Computed values

We ran r2SCAN on ZrPdAgAl in F4̄3m and found that its ε2^inter(3 eV) is 10 and its ε2^inter(5 eV) is 12.

When Co3ZnIn2 in P4/mmm is calculated with r2SCAN, the ε2^inter(3 eV) is 13 and the ε2^inter(5 eV) is 12.

When Ti₂Ir₅Pt in Pbam is calculated with r2SCAN, the ε2^inter(0.5 eV) is 68, the ε2^inter(0.75 eV) is 30, the ε2^inter(1 eV) is 34, the ε2^inter(1.25 eV) is 39, the ε2^inter(1.5 eV) is 26 and the ε2^inter(2 eV) is 41.

When Hf4NiGa in I422 is calculated with r2SCAN, the ε2^inter(3 eV) is 14 and the ε2^inter(5 eV) is 6.5.

When La₂YCu₉ in R3̄m is calculated with r2SCAN, the ε2^inter(3 eV) is 10 and the ε2^inter(5 eV) is 6.7.

We ran r2SCAN on Ca₄RhIr in C2/c and found that its ε2^inter(3 eV) is 8.9 and its ε2^inter(5 eV) is 4.6.

We ran r2SCAN on Y2MoCoSi2C in Cm and found that its ε2^inter(3 eV) is 13 and its ε2^inter(5 eV) is 8.1.

We ran r2SCAN on Y₃Mg₂In₄ in C2/m and found that its ε2^inter(3 eV) is 16 and its ε2^inter(5 eV) is 5.7.